crystal & functional & remark & reaction energy at infinite separation of the adsorbed species [eV] \\
\hline
elementary step CH$_{3}$CH(CH$_{2}$)NCHCNC(CH$_{2}$)CH$_{3}$* → CH$_{3}$C(CH$_{2}$)NCCHN* + CH$_{3}$CHCH$_{2}$* on Ni-terminated δ-phase Ni$_{2}$Si(100) (b < a < c setting) & rev-vdW-DF2 & not checked against measurements & -0.38 \\
CH$_{3}$CH$_{2}$CH$_{2}$C(ads) → CH$_{3}$CH$_{2}$CHC(ads) + H(ads) on the Rh(111) surface & optB88-vdW//rev-vdW-DF2 & not checked against measurements & 0.12 \\